Ba2LaTaO6 in P21/c
functional: DFT-PBE
net moment: 0.00 μB/atom

AlCuLu in P-62m
functional: DFT (r2SCAN)
net moment: 0.00 μB/atom

Cd3TeO6 (cadmium orthotellurate) in P21/c
functional: DFT (r2SCAN)
net moment: 0.00 μB/atom

AlNaSi in P4/nmm
functional: r²SCAN+rVV10
net moment: 0.00 μB/atom

BeC2N2 in P-43m
functional: DFT (r2SCAN)
net moment: 0.00 μB/atom

ScLa2Ge2 in P4/mbm
functional: DFT (r2SCAN)
net moment: 0.11 μB/atom

CrBe4F11 in Pmna
functional: r²SCAN+U+rVV10
remark: the magnetic order is undecided
net moment: 0.19 μB/atom

Ta3ScC4 in Pm-3m
functional: DFT (r2SCAN)
net moment: 0.00 μB/atom

IrAuF8 in C2
functional: DFT-PBE
net moment: 0.20 μB/atom

GaTiZr in P63/mmc
functional: DFT-PBE
net moment: 0.00 μB/atom

LiVCl3 in P-31m
functional: r²SCAN+U
net moment: 0.00 μB/atom

Co4Ti3Ge2Si in P3m1
functional: DFT (r2SCAN)
net moment: 0.00 μB/atom

Pt3Mg4NdLi in Amm2
functional: DFT-PBEsol
remark: 4f moments left out
net moment: 0.00 μB/atom

CoTl2Cl4 in Pnma
functional: r²SCAN+U+rVV10
net moment: 0.00 μB/atom

half-Heusler NiCrSb
functional: DFT-PBE
net moment: 1.02 μB/atom

CdSi2Te in P2221
functional: DFT (r2SCAN)
net moment: 0.00 μB/atom

VPH4Cl3 in P63mc
functional: DFT (r2SCAN)
net moment: 0.00 μB/atom

KMn4P3 in P4/mmm
functional: DFT (r2SCAN)
net moment: 0.00 μB/atom

BeSiO3 in Pbcm
functional: DFT (r2SCAN)
net moment: 0.00 μB/atom

Ba2Ag2Te2S in R-3m
functional: DFT-PBE
net moment: 0.00 μB/atom

FeAg3OF4 in Pc
functional: r²SCAN+U
net moment: 0.00 μB/atom

Be3Eu2Li2F12 in P213
functional: DFT (r2SCAN)
remark: the magnetic order is undecided
net moment: 0.74 μB/atom

InOBr (indium oxybromide) in Pmmn
functional: rev-vdW-DF2
net moment: 0.00 μB/atom

TlKTe2 in I4/mcm
functional: hybrid DFT (HSE06)
net moment: 0.00 μB/atom

AlPtY in Pnma
functional: DFT-PBE
net moment: 0.00 μB/atom

LaLiSiS4 in I-4
functional: DFT (r2SCAN)
net moment: 0.00 μB/atom

OsMnThGe2 in I-4m2
functional: DFT (r2SCAN)
net moment: 0.00 μB/atom

Sr2LiIO6 in Fm-3m
functional: DFT-PBE
net moment: 0.00 μB/atom

NbMn6Ga2Ge4 in P6/mmm
functional: DFT (r2SCAN)
net moment: 0.00 μB/atom

FeF4 (iron tetrafluoride) in P-421m
functional: r²SCAN+U
net moment: 0.00 μB/atom

Li2GeC3Br4 in P-3m1
functional: r²SCAN+rVV10
net moment: 0.00 μB/atom

LiSi2B in C2221
functional: DFT-PBE
net moment: 0.00 μB/atom